ZnCdMg2Te4 (Cm) (uniaxial [010] strain of +0.75%) was studied in PBEsol, where its strain energy per atom equals 0.221 meV per atom and its applied uniaxial stress (σ > 0 for tension) equals 0.294 GPa.
Within PBEsol, Al2GaAs2Sb (I-4m2) (remark: doubtful) is found to have a static εr of 14.3.
Sr2RbCsP2 (P4mm) was studied in PET-MAD-S 1.6 (machine-learned potential), where its C44 equals 4.23 GPa and its Poisson's ratio (Voigt–Reuss–Hill average) equals 0.306.
Within r2SCAN+D3(BJ)-ATM, ReWS3Te (P3m1) is found to have an average DOS within approximately ±0.2 eV of the Fermi level of 0.387 states/eV per atom.
CuTi2Ge (P4/mmm) ((001) biaxial strain, ε = -0.5%) was studied in r2SCAN (remark: without LO-TO splitting), where its highest-frequency Γ mode without LO–TO splitting equals 330 cm^-1.
Within DD-RSH-CAM, SrAl4S7 (C2/c) (-2% uniaxial strain along [010]) is found to have a calculated Eg^dir of 4.777 eV.
Within MACE-MPA-0 (machine-learned potential), chalcopyrite GaAgS2 (I-42d) (uniaxial [110] strain of +2.4%) is found to have a lowest zone-centre optic mode frequency (negative when imaginary) of 41.22 cm^-1.
Within PBEsol, Ag2CaP (Cm) is found to have a density ρ of 5.526 g/cm³, a ⟨dNN⟩ of 2.523 Å, a unit cell dimension a of 9.548 Å, a b-axis length of 4.289 Å, a unit cell dimension c of 4.442 Å and a conventional unit cell angle β of 108.6 °.
K2Fr4IBr5 (Cm) was studied in PBEsol (remark: doubtful), where its hole effective mass (harmonic mean over directions) equals 2.344 mₑ.
Within MACE-MPA-0 (machine-learned potential), CuIr2Y3 (P4/mmm) (remark: without LO-TO splitting) is found to have a highest-frequency Γ mode without LO–TO splitting of 180 cm^-1.
CuAuF6 (R-3) (+3% [0001]/[11-20] shear strain) was studied in r2SCAN, where its strain energy per atom equals 1.143 meV per atom and its shearing stress (τ) equals 0.865 GPa.
Within PBEsol, Mo2WTaC4 (P2/m) is found to have a K0 of 361 GPa.